Simulation summary

compound	space group	theory	remark	result
Zr2PtGe	P21/m, monoclinic	MACE-MPA-0 (machine-learned potential)	-	shear modulus (Hill average) 51.42 GPa; Young's modulus (Hill average) 136.2 GPa; Poisson's ratio (Hill average) 0.324; longitudinal speed of sound in a polycrystal 4.561 km/s; transverse speed of sound in a polycrystal 2.328 km/s; elastic Debye temperature 287.5 K
V4Pt5Au	P4/mmm	PET-OMAD-S (machine-learned potential)	-	shear modulus (Hill average) 106.7 GPa; Young's modulus (Hill average) 278.8 GPa; elastic constant C11 463.9 GPa; elastic constant C12 101.0 GPa; elastic constant C13 166.9 GPa; elastic constant C33 365.8 GPa
Co11Pb5	Pm-3m, cubic	PBEsol	-	shear modulus (Hill average) 25.64 GPa; Young's modulus (Hill average) 72.28 GPa; elastic constant C11 163.2 GPa; elastic constant C12 118.4 GPa; elastic constant C44 28.06 GPa; highest zone-centre vibration of the computed cell 239.3 cm⁻¹
Fe2Mn	P-3m1, trigonal	PET-OMat-S (machine-learned potential)	-	shear modulus (Hill average) 75.38 GPa; Young's modulus (Hill average) 199.3 GPa; elastic constant C11 328.7 GPa; elastic constant C12 136.7 GPa; elastic constant C13 106.2 GPa; elastic constant C33 324.8 GPa
Sc2PdPt3Zn3	Cm	PET-OMat-S (machine-learned potential)	-	shear modulus (Hill average) 45.26 GPa; Young's modulus (Hill average) 122.0 GPa; highest zone-centre vibration of the computed cell 250.7 cm⁻¹; energy of mixing from Sc2Pt4Zn3 and Sc2Pd4Zn3 in the C2/m structure -5.483 meV/atom; Poisson's ratio (Hill average) 0.347; longitudinal speed of sound in a polycrystal 4.139 km/s
GdCuO2	R-3m, rhombohedral	SevenNet-l3i5 (machine-learned potential)	-	shear modulus (Hill average) 29.59 GPa; Young's modulus (Hill average) 81.53 GPa; elastic constant C11 153.0 GPa; elastic constant C12 62.18 GPa; elastic constant C13 87.56 GPa; elastic constant C33 268.8 GPa
In2Al2BAs3P2	Cm, monoclinic	PET-OMat-S+D3(BJ) (machine-learned potential)	-	shear modulus (Hill average) 38.19 GPa; Young's modulus (Hill average) 97.95 GPa; highest zone-centre vibration of the computed cell 659.2 cm⁻¹; energy of mixing from In2Al2BP5 and In2Al2BAs5 in the Cm structure 12.84 meV/atom; Poisson's ratio (Hill average) 0.282; Vickers hardness (empirical estimate) 5.767 GPa
Nb6Cu7	R-3m	PET-MAD-S 1.6 (machine-learned potential)	-	shear modulus (Hill average) 68.20 GPa; Young's modulus (Hill average) 179.5 GPa; elastic constant C11 257.2 GPa; elastic constant C12 122.8 GPa; elastic constant C13 106.0 GPa; elastic constant C33 275.9 GPa
Hf5ZrFeSn2	Amm2, orthorhombic	PET-OMat-S (machine-learned potential)	-	shear modulus (Hill average) 57.91 GPa; Young's modulus (Hill average) 148.2 GPa; highest zone-centre vibration of the computed cell 216.0 cm⁻¹; energy of mixing from Zr6FeSn2 and Hf6FeSn2 in the P-62m structure 8.240 meV/atom; Poisson's ratio (Hill average) 0.279; longitudinal speed of sound in a polycrystal 4.091 km/s
Mn3Ni	I4/mmm, tetragonal	PET-OMat-S (machine-learned potential)	-	shear modulus (Hill average) 78.98 GPa; Young's modulus (Hill average) 190.0 GPa; elastic constant C11 156.8 GPa; elastic constant C12 68.32 GPa; elastic constant C13 86.52 GPa; elastic constant C33 167.7 GPa
PbAl2O4	Ama2	PBEsol	-	shear modulus (Hill average) 38.41 GPa; Young's modulus (Hill average) 97.54 GPa; Poisson's ratio (Hill average) 0.270; longitudinal speed of sound in a polycrystal 4.734 km/s; transverse speed of sound in a polycrystal 2.658 km/s; elastic Debye temperature 363.8 K
CsRbHg2	P-1, triclinic	PET-MAD-S 1.6 (machine-learned potential)	-	shear modulus (Hill average) 5.08 GPa; Young's modulus (Hill average) 12.82 GPa; highest zone-centre vibration of the computed cell 74.79 cm⁻¹; Poisson's ratio (Hill average) 0.262; longitudinal speed of sound in a polycrystal 1.636 km/s; transverse speed of sound in a polycrystal 0.929 km/s
Rb2Na2Mg3CdBi4	Fmm2, orthorhombic	r2SCAN	-	shear modulus (Hill average) 9.95 GPa; Young's modulus (Hill average) 25.05 GPa; energy of mixing from RbNaMg2Bi2 and RbNaCd2Bi2 in the P4mm structure -3.239 meV/atom; Poisson's ratio (Hill average) 0.259; longitudinal speed of sound in a polycrystal 2.462 km/s; transverse speed of sound in a polycrystal 1.404 km/s
Na2ScSbSe4	P2/m, monoclinic	SG4	-	shear modulus (Hill average) 26.17 GPa; Young's modulus (Hill average) 65.17 GPa; Poisson's ratio (Hill average) 0.245; longitudinal speed of sound in a polycrystal 4.105 km/s; transverse speed of sound in a polycrystal 2.386 km/s; elastic Debye temperature 273.8 K
SrAg2AlSe4	I222, orthorhombic	PET-OMAD-S (machine-learned potential)	-	shear modulus (Hill average) 15.95 GPa; Young's modulus (Hill average) 43.16 GPa; Poisson's ratio (Hill average) 0.353; longitudinal speed of sound in a polycrystal 3.526 km/s; transverse speed of sound in a polycrystal 1.682 km/s; elastic Debye temperature 195.8 K
TiTa2W2Mo4	C2/m, monoclinic	EAM (force field)	-	shear modulus (Hill average) 104.5 GPa; Young's modulus (Hill average) 272.8 GPa; Poisson's ratio (Hill average) 0.305; longitudinal speed of sound in a polycrystal 5.332 km/s; transverse speed of sound in a polycrystal 2.823 km/s; elastic Debye temperature 370.2 K
Ta2Pt	I4/mcm	EAM (force field)	-	shear modulus (Hill average) 59.75 GPa; Young's modulus (Hill average) 162.7 GPa; elastic constant C11 270.4 GPa; elastic constant C12 195.4 GPa; elastic constant C13 147.0 GPa; elastic constant C33 249.4 GPa
ScPt2Si	Cmcm, orthorhombic	PET-OMAD-S (machine-learned potential)	-	shear modulus (Hill average) 79.25 GPa; Young's modulus (Hill average) 207.3 GPa; Poisson's ratio (Hill average) 0.308; longitudinal speed of sound in a polycrystal 4.817 km/s; transverse speed of sound in a polycrystal 2.536 km/s; elastic Debye temperature 337.8 K
AgGaSTe	Cc, monoclinic	MACE-MPA-0 (machine-learned potential)	-	shear modulus (Hill average) 15.73 GPa; Young's modulus (Hill average) 42.20 GPa; Poisson's ratio (Hill average) 0.342; longitudinal speed of sound in a polycrystal 3.527 km/s; transverse speed of sound in a polycrystal 1.730 km/s; elastic Debye temperature 193.7 K
TiAu3Zn3	R-3, rhombohedral	r2SCAN	doubtful	shear modulus (Hill average) 36.95 GPa; Young's modulus (Hill average) 100.5 GPa; elastic constant C11 161.2 GPa; elastic constant C12 90.29 GPa; elastic constant C13 97.74 GPa; elastic constant C33 185.2 GPa
C40 TaGe2	P6422	PET-OMat-S (machine-learned potential)	-	shear modulus (Hill average) 90.55 GPa; Young's modulus (Hill average) 226.5 GPa; elastic constant C11 249.6 GPa; elastic constant C12 68.34 GPa; elastic constant C13 105.0 GPa; elastic constant C33 333.7 GPa
Mg4PdZn2	R-3m, rhombohedral	PET-OMat-S (machine-learned potential)	-	shear modulus (Hill average) 24.36 GPa; Young's modulus (Hill average) 63.07 GPa; elastic constant C11 91.07 GPa; elastic constant C12 47.37 GPa; elastic constant C13 22.28 GPa; elastic constant C33 95.60 GPa
SrZn4O5	C2/m, monoclinic	rigid-ion Morse (force field)	-	shear modulus (Hill average) 66.66 GPa; Young's modulus (Hill average) 165.8 GPa; highest zone-centre vibration of the computed cell 722.4 cm⁻¹; Poisson's ratio (Hill average) 0.243; longitudinal speed of sound in a polycrystal 5.513 km/s; transverse speed of sound in a polycrystal 3.212 km/s
HfSHBr	R3m	MACE-MPA-0+D3(BJ) (machine-learned potential)	-	shear modulus (Hill average) 32.02 GPa; Young's modulus (Hill average) 82.85 GPa; elastic constant C11 206.9 GPa; elastic constant C12 82.21 GPa; elastic constant C13 9.64 GPa; elastic constant C33 80.89 GPa
InGaCrAlO6	R3, rhombohedral	PBEsol	-	shear modulus (Hill average) 101.7 GPa; Young's modulus (Hill average) 262.3 GPa; elastic constant C11 375.9 GPa; elastic constant C12 167.0 GPa; elastic constant C13 129.9 GPa; elastic constant C33 292.3 GPa
CuIrIn4	P4/mmm	PET-MAD-S 1.6 (machine-learned potential)	-	shear modulus (Hill average) 27.87 GPa; Young's modulus (Hill average) 75.67 GPa; energy of mixing from IrIn2 and CuIn2 in the Fm-3m structure -17.19 meV/atom; Poisson's ratio (Hill average) 0.357; longitudinal speed of sound in a polycrystal 3.667 km/s; transverse speed of sound in a polycrystal 1.727 km/s
Hf2CSe	R3m, rhombohedral	PET-OMAD-S (machine-learned potential)	-	shear modulus (Hill average) 108.4 GPa; Young's modulus (Hill average) 264.9 GPa; elastic constant C11 277.2 GPa; elastic constant C12 78.83 GPa; elastic constant C13 101.0 GPa; elastic constant C33 321.4 GPa
Sc3In2Al3N8	R3m	PBEsol	-	shear modulus (Hill average) 135.9 GPa; Young's modulus (Hill average) 337.4 GPa; elastic constant C11 413.6 GPa; elastic constant C12 136.9 GPa
strontium thioaluminate	Cccm, orthorhombic	PET-MAD-S 1.6 (machine-learned potential)	-	shear modulus (Hill average) 24.98 GPa; Young's modulus (Hill average) 62.19 GPa; Poisson's ratio (Hill average) 0.245; longitudinal speed of sound in a polycrystal 5.229 km/s; transverse speed of sound in a polycrystal 3.040 km/s; elastic Debye temperature 349.7 K
lutetium pyrogermanate	C2/m, monoclinic	PBEsol	-	shear modulus (Hill average) 51.48 GPa; Young's modulus (Hill average) 137.2 GPa; highest zone-centre vibration of the computed cell 950.9 cm⁻¹; Poisson's ratio (Hill average) 0.333; longitudinal speed of sound in a polycrystal 5.512 km/s; transverse speed of sound in a polycrystal 2.760 km/s
TiTaAl2C4	C2/m, monoclinic	PET-OMat-S (machine-learned potential)	-	shear modulus (Hill average) 111.3 GPa; Young's modulus (Hill average) 283.9 GPa; Poisson's ratio (Hill average) 0.276; longitudinal speed of sound in a polycrystal 7.350 km/s; transverse speed of sound in a polycrystal 4.088 km/s; elastic Debye temperature 622.7 K
Ag3PtCu2Al10	Amm2	MACE-MPA-0 (machine-learned potential)	-	shear modulus (Hill average) 15.67 GPa; Young's modulus (Hill average) 44.61 GPa; highest zone-centre vibration of the computed cell 317.2 cm⁻¹; energy of mixing from Ag2CuAl5 and Pt2CuAl5 in the Cmmm structure 6.469 meV/atom; Poisson's ratio (Hill average) 0.423; longitudinal speed of sound in a polycrystal 4.395 km/s